DFT results

HSE06+rVV10 on r2SCAN+rVV10 geometries run on single Pb atom on freestanding 1H-phase WS₂ monolayer with both S atoms removed from each of two neighbouring columns (remark: not checked against measurements) finished: barrier to cross the sheet from its landing position = 3.90 eV
rev-vdW-DF2 on r2SCAN+rVV10 geometries run on one Ti atom on free-standing monolayer h-BN with a single B vacancy, at 4% biaxial tension (remark: not checked against measurements; leaving the opening costs more) finished: barrier to cross the sheet from its landing position = 0.65 eV
r2SCAN+rVV10 run on single W atom on freestanding pristine monolayer 1H-WSe₂ (remark: not checked against measurements; a trap on the path costs more to leave; assumes that the spin changes freely) finished: barrier to cross the sheet from its landing position = 0.46 eV
rev-vdW-DF2 on r2SCAN+rVV10 geometries run on single Hf atom on freestanding 1H-MoSe₂ monolayer with one Se vacancy in the top Se layer (remark: not checked against measurements; from below, a trap on the path costs more to leave; the highest hop lies on one face, not in the crossing; assumes that the spin changes freely; leaving the opening costs more; this method shows no barrier at that structure) finished: E_b(bottom→top) through the sheet, referenced to the landing site = -0.05 eV
HSE06+rVV10 on r2SCAN+rVV10 geometries run on one Sn atom on free-standing monolayer 1H-WS2 with two neighbouring empty S columns (remark: not checked against measurements) finished: barrier to cross the sheet from its landing position = 2.95 eV
rev-vdW-DF2 on r2SCAN+rVV10 geometries run on 1T-HfS₂ monolayer, free-standing, with adjacent upper-face and lower-face S vacancies at minimum separation and one Ti atom (remark: not checked against measurements; the highest hop lies on one face, not in the crossing) finished: barrier to cross the sheet from its landing position = 2.03 eV
RPBE on r2SCAN+rVV10 geometries run on 1T-TiS₂ monolayer, free-standing, with adjacent upper-face and lower-face S vacancies at minimum separation and one Mo atom (remark: not checked against measurements; the empty opening is metastable; a trap on the path costs more to leave; assumes that the spin changes freely) finished: barrier to cross the sheet from its landing position = 1.33 eV
HSE06+rVV10 on r2SCAN+rVV10 geometries run on Co single atom on free-standing 1L h-BN with a four-atom vacancy cluster (one N plus three neighbours) terminated by 6 H, one per rim atom (remark: not checked against measurements) finished: barrier to cross the sheet from its landing position = 0.74 eV
rev-vdW-DF2 on r2SCAN+rVV10 geometries run on one Cu atom on free-standing graphene with a Stone-Wales defect (remark: not checked against measurements) finished: barrier to cross the sheet from its landing position = 4.52 eV
rev-vdW-DF2 on r2SCAN+rVV10 geometries run on lone potassium atom on a free-standing one-layer h-BN membrane with a 21.8° pentagon/heptagon tilt grain boundary of the N-N bonded type (remark: not checked against measurements) finished: E_a for penetration of the sheet from above, from the landing site = 7.15 eV, E_b(bottom→top) through the sheet, referenced to the landing site = 7.14 eV, permeation barrier across the sheet, referenced to the lowest-energy site = 7.12 eV
r2SCAN+rVV10 run on Co adatom on a free-standing 1T-TiS₂ monolayer containing a single top-layer S vacancy (remark: not checked against measurements) finished: E_a for penetration of the sheet from above, from the landing site = 1.19 eV, E_b(bottom→top) through the sheet, referenced to the landing site = 1.60 eV, permeation barrier across the sheet, referenced to the lowest-energy site = 1.67 eV
RPBE on r2SCAN+rVV10 geometries run on one Ru atom on free-standing monolayer 1H-MoSe2 with a vacancy of one Mo and all its six Se neighbours (remark: not checked against measurements; the empty opening is metastable; a trap on the path costs more to leave; leaving the opening costs more) finished: barrier to cross the sheet from its landing position = 0.81 eV
RPBE on r2SCAN+rVV10 geometries run on one Cs atom on free-standing monolayer 1H-MoS2 with two neighbouring S vacancies in the upper face (remark: not checked against measurements) finished: E_a for penetration of the sheet from above, from the landing site = 12.13 eV, E_b(bottom→top) through the sheet, referenced to the landing site = 11.94 eV
RPBE on r2SCAN+rVV10 geometries run on single Ag atom on freestanding 1H-WS₂ monolayer with one S vacancy in the top S layer (remark: not checked against measurements) finished: E_a for penetration of the sheet from above, from the landing site = 7.06 eV, E_b(bottom→top) through the sheet, referenced to the landing site = 5.89 eV
r2SCAN+rVV10 on rev-vdW-DF2 geometries run on single Ti atom on freestanding 1H-TaS₂ monolayer with one S vacancy in the top S layer (remark: not checked against measurements; noisy, as this method makes the sheet falsely magnetic) finished: E_a for penetration of the sheet from above, from the landing site = 2.48 eV, E_b(bottom→top) through the sheet, referenced to the landing site = 2.48 eV
rev-vdW-DF2 on r2SCAN+rVV10 geometries run on single Ga atom on freestanding 1H-WSe₂ monolayer with an Se divacancy formed by removing the top and bottom Se atoms of one column (remark: not checked against measurements) finished: barrier to cross the sheet from its landing position = 2.50 eV